At the LAK + Boltzmann transport with a constant mean free path level, B2 YCu (after r2SCAN structural relaxation) (remark: the same calculation in r2SCAN missed its lab check) shows an ordinary weak-field Hall coefficient at 295 K (negative if electron-like) of 1.06 ×10⁻¹⁰ m³/C.
According to HSE06-D3//r2SCAN+rVV10, H2O adsorbate on the (110) face of fluorinated rutile GeO2, 5.6 terminal F/nm² and 5.6 bridging F/nm² (adsorbed as the whole molecule, 0.93 per square nanometre) (remark: not checked against measurements; depends on the slab's thickness) has an adsorption energy (negative if bound) of -0.29 eV.
According to HSE06-D3//r2SCAN+rVV10, AlEt3 adsorbed on hydroxylated wurtzite ZnO(10-10), with 3.0 terminal OH, 3.0 bridging OH and 3.0 H2O per nm² (adsorbed as the whole molecule, 0.75 per square nanometre) (remark: not checked against measurements; counts from the monomer, though the vapour can be largely dimers; a bond of the surface opens) has an adsorption energy (negative if bound) of -1.82 eV.
According to r²SCAN, a-InGaZnO (In:Ga:Zn = 3:1:2) with one O atom replaced by F (O site, originally CN = 4 with r(O–In) = 2.10, 2.18, 2.21, 2.27 Å) (remark: a learned potential made the glass; not checked against measurements; one site in one model) has a reaction energy of filling the O vacancy (negative if favourable) (from ½F2, charge 0 when empty and +1 when filled, Fermi level at the conduction band minimum) of -5.43 eV and a reaction energy of filling the O vacancy (negative if favourable) (from ½F2, charge +2 when empty and +1 when filled, Fermi level at the conduction band minimum) of -4.60 eV.